Simulation summary

PBEsol run on In₃VNi₂Se₆ in P6̄2m, no. 189 (remark: doubtful: the cell and its end members may not have kept one structure) finished: energy of mixing from InVSe2 and InNiSe2 in the P-6m2 structure = 38.87 meV/atom